Simulation summary

Compound & Space group & Functional & Theoretical minimum vertical gap between the valence and conduction bands [eV] \\
\hline
triclinic Zr$_{5}$Sn$_{13}$O$_{36}$ & P$\bar{1}$ & HSE06 & 4.23 \\
monoclinic K$_{2}$PaF$_{7}$ (potassium heptafluoroprotactinate(V)) & C2/c & r²SCAN & 4.63 \\
RbBF4 & P42/nmc & r²SCAN & 8.71 \\
monoclinic CaPb(OH)$_{4}$ & P2/m & HSE06 & 4.14 \\